DFT results

DFT (r2SCAN) predicts that Y₃CHSe₂ in P6₃/mmc has a ρ_calc of 5.53 g/cm^3 and a signed distance to the hull of all other phases (positive above) of 8 meV atom⁻¹. DFT (r2SCAN) predicts that Al₂NiAc in Cmcm has a ρ_calc of 6.64 g/cm^3, a signed distance to the hull of all other phases (positive above) of -9 meV atom⁻¹, a cohesive energy per atom of 4.38 eV atom⁻¹ and a density of states at the Fermi energy of 0.47 per eV per atom. DFT (r2SCAN) gives CeNiGa2 in Cmmm a ρ_calc of 7.40 g/cm^3, a cohesive energy per atom of 4.22 eV atom⁻¹ and a density of states at the Fermi energy of 0.87 per eV per atom. DFT (PBE) gives Mn2NiP6 in Pnnm a ρ_calc of 4.97 g/cm^3, a signed distance to the hull of all other phases (positive above) of 19 meV atom⁻¹, a cohesive energy per atom of 4.16 eV atom⁻¹ and a density of states at the Fermi energy of 0.36 per eV per atom. r²SCAN+rVV10 predicts that Ni₁₃La in Fm-3c has a ρ_calc of 8.69 g/cm^3, a signed distance to the hull of all other phases (positive above) of 27 meV atom⁻¹, a cohesive energy per atom of 4.93 eV atom⁻¹ and a density of states at the Fermi energy of 1.36 per eV per atom. DFT (r2SCAN) gives ThCr₂O₆ in C2/m a ρ_calc of 6.67 g/cm^3, a signed distance to the hull of all other phases (positive above) of 75 meV atom⁻¹ and a cohesive energy per atom of 6.11 eV atom⁻¹. r²SCAN+rVV10 predicts that Mo₅Te₇Se₃ in Cm has a ρ_calc of 7.31 g/cm^3, a signed distance to the hull of all other phases (positive above) of 14 meV atom⁻¹ and a cohesive energy per atom of 4.14 eV atom⁻¹. DFT (r2SCAN) gives LiRhTl2 in P4/mmm a ρ_calc of 11.49 g/cm^3, a signed distance to the hull of all other phases (positive above) of 62 meV atom⁻¹, a cohesive energy per atom of 2.89 eV atom⁻¹ and a density of states at the Fermi energy of 0.50 per eV per atom. DFT (PBE) predicts that orthorhombic MgGeN₂ in Pna2₁ has a ρ_calc of 4.29 g/cm^3, a signed distance to the hull of all other phases (positive above) of -243 meV atom⁻¹ and a cohesive energy per atom of 4.50 eV atom⁻¹. Experimentally, it has a density of 4.41 g/cm³ (X-ray density, X-ray powder diffraction). DFT (r2SCAN) gives Cs₃AsO₄ in I-43m a ρ_calc of 4.55 g/cm^3 and a cohesive energy per atom of 3.77 eV atom⁻¹. r²SCAN+rVV10 predicts that Ba₂KBr₅ in I4/mcm has a ρ_calc of 4.33 g/cm^3 and a cohesive energy per atom of 3.96 eV atom⁻¹. DFT (r2SCAN) gives ThLu₂S₄ in P2/m a ρ_calc of 7.10 g/cm^3, a cohesive energy per atom of 5.99 eV atom⁻¹ and a density of states at the Fermi energy of 0.357 per eV per atom. r²SCAN+rVV10 gives Hf₃TeSe₂S₃ in Cmc2₁ a ρ_calc of 6.58 g/cm^3, a signed distance to the hull of all other phases (positive above) of 16 meV atom⁻¹ and a cohesive energy per atom of 5.70 eV atom⁻¹. DFT (PBE) predicts that TaGdB₃ in P2₁/m has a ρ_calc of 10.05 g/cm^3, a cohesive energy per atom of 6.79 eV atom⁻¹ and a density of states at the Fermi energy of 0.27 per eV per atom. DFT (r2SCAN) predicts that Be₂LiKF₆ in C2/c has a ρ_calc of 2.67 g/cm^3, a signed distance to the hull of all other phases (positive above) of 10 meV atom⁻¹ and a cohesive energy per atom of 4.90 eV atom⁻¹. r²SCAN+U predicts that V₄NaO₁₀ in P2₁/m has a ρ_calc of 3.35 g/cm^3 and a signed distance to the hull of all other phases (positive above) of 9 meV atom⁻¹.